First-principles data

Q: What does MS2 give for SrMgAg2 [P63/mmc]?
A: The magnetization M is 0.00 μ_B/atom.

Q: What does r2SCAN+rVV10 give for CuZn2AlSe4 [I-42m, No. 121]?
A: The magnetization M is 0.00 μ_B/atom.

Task: estimate the r²SCAN result for InNbO3 [R-3, No. 148].
Answer: magnetization M 0.00 μ_B/atom

Q: What does r²SCAN give for NdScSb [I4/mmm] (remark: 4f moments left out)?
A: The magnetization M is 0.00 μ_B/atom.

Q: What does r²SCAN give for L10 AgAu [P4/mmm]?
A: The magnetization M is 0.00 μ_B/atom.

Task: estimate the r²SCAN result for LaSnBi [Cmcm].
Answer: magnetization M 0.00 μ_B/atom

Q: What does r2SCAN+rVV10 give for Pa2VS6 [P2_1/c, No. 14]?
A: The magnetization M is 0.33 μ_B/atom.

Task: estimate the r²SCAN result for Mg3Al [Pm-3m, No. 221].
Answer: magnetization M 0.00 μ_B/atom

Task: estimate the r²SCAN result for Li2AlF5 [Cmcm].
Answer: magnetization M 0.00 μ_B/atom

Task: estimate the r²SCAN result for zircon-type GdVO4.
Answer: magnetization M 0.00 μ_B/atom

Q: What does r²SCAN give for Y3InO6 [R-3, No. 148]?
A: The magnetization M is 0.00 μ_B/atom.

Task: estimate the r²SCAN result for Cu3Sn [Cmcm, No. 63].
Answer: magnetization M 0.00 μ_B/atom

Task: estimate the r²SCAN result for SrTiSi2O7 [Cmcm, No. 63].
Answer: magnetization M 0.00 μ_B/atom

Q: What does r²SCAN give for ZnIn2SnO6 [R3, No. 146]?
A: The magnetization M is 0.00 μ_B/atom.

Task: estimate the r²SCAN result for HfTi4N4 [C2/m, No. 12].
Answer: magnetization M 0.00 μ_B/atom

Task: estimate the r²SCAN result for Ti3InC2 MAX phase.
Answer: magnetization M 0.00 μ_B/atom

Q: What does r²SCAN give for ZnAlAsS [R3m]?
A: The magnetization M is 0.00 μ_B/atom.

Q: What does r²SCAN give for Ta4AlC3 MAX phase?
A: The magnetization M is 0.00 μ_B/atom.

Q: What does r²SCAN give for La2ZnO4 [Pnma, No. 62]?
A: The magnetization M is 0.00 μ_B/atom.

Q: What does r²SCAN give for Zr4MoZn3 [Im-3m]?
A: The magnetization M is 0.00 μ_B/atom.

Task: estimate the r²SCAN result for Cu3Ga [P6_3/mmc, No. 194].
Answer: magnetization M 0.00 μ_B/atom

Q: What does r²SCAN give for TaGa [Cmcm, No. 63]?
A: The magnetization M is 0.00 μ_B/atom.

Q: What does r²SCAN give for Pt2PdSi [Cmcm]?
A: The magnetization M is 0.00 μ_B/atom.

Task: estimate the r2SCAN+rVV10 result for CaI2·2H2O [C2/m, No. 12].
Answer: magnetization M 0.00 μ_B/atom

Task: estimate the r²SCAN result for SrZnO2 [Pnma, No. 62].
Answer: magnetization M 0.00 μ_B/atom

Q: What does r2SCAN+rVV10 give for Cu2BeGeSe4 [I-42m]?
A: The magnetization M is 0.00 μ_B/atom.

Q: What does r2SCAN+rVV10 give for HgGa4Sb4Te [R3m, No. 160]?
A: The magnetization M is 0.00 μ_B/atom.

Task: estimate the r²SCAN result for CoNiSi4 [R-3m, No. 166].
Answer: magnetization M 0.00 μ_B/atom

Task: estimate the r²SCAN result for VSi [P2_13, No. 198].
Answer: magnetization M 0.00 μ_B/atom

Q: What does r²SCAN give for GeNbTe6 [Pm, No. 6]?
A: The magnetization M is 0.00 μ_B/atom.

Q: What does r²SCAN give for ZrSiO4 [I4_1/amd, No. 141]?
A: The magnetization M is 0.00 μ_B/atom.

Q: What does r²SCAN give for arsenopyrite-type FeAsTe?
A: The magnetization M is 0.00 μ_B/atom.